Computed values

r²SCAN gives intermetallic Y2Cu3Al5 (space group Ibam) an orbital-resolved DOS at E_F for Y 4d (eV⁻¹ per Y atom) of 0.67, an orbital-resolved DOS at E_F for Cu 3d (eV⁻¹ per Cu atom) of 0.081 and an orbital-resolved DOS at E_F for Al 3p (eV⁻¹ per Al atom) of 0.24.
r²SCAN predicts that intermetallic VW8 (space group I4/mmm) has an orbital-resolved DOS at E_F for V 3d (eV⁻¹ per V atom) of 0.48 and an orbital-resolved DOS at E_F for W 5d (eV⁻¹ per W atom) of 0.26.
r²SCAN gives intermetallic ScHfInGa (space group P4mm) an orbital-resolved DOS at E_F for Sc 3d (eV⁻¹ per Sc atom) of 1.03, an orbital-resolved DOS at E_F for Hf 5d (eV⁻¹ per Hf atom) of 1.03, an orbital-resolved DOS at E_F for In 5s (eV⁻¹ per In atom) of 0.026, an orbital-resolved DOS at E_F for In 5p (eV⁻¹ per In atom) of 0.25, an orbital-resolved DOS at E_F for Ga 4s (eV⁻¹ per Ga atom) of 0.033 and an orbital-resolved DOS at E_F for Ga 4p (eV⁻¹ per Ga atom) of 0.22.
r²SCAN predicts that intermetallic CaRh2Al9 (space group P6/mmm) has an orbital-resolved DOS at E_F for Ca 3d (eV⁻¹ per Ca atom) of 0.14, an orbital-resolved DOS at E_F for Rh 4d (eV⁻¹ per Rh atom) of 0.093 and an orbital-resolved DOS at E_F for Al 3p (eV⁻¹ per Al atom) of 0.11.